Crystal	System	Method	Remark	Energy difference from 0.75 B1 MgO + 0.25 B1 BaO [meV per formula unit]
rock-salt MgO with 4 Ba for Mg in 16 formula units	one quasi-random cell, stress-free	HSE06 on r²SCAN+rVV10 geometries	not checked against measurements; the rock-salt cell is probably only metastable; the rock-salt cell is partly reconstructed	476.2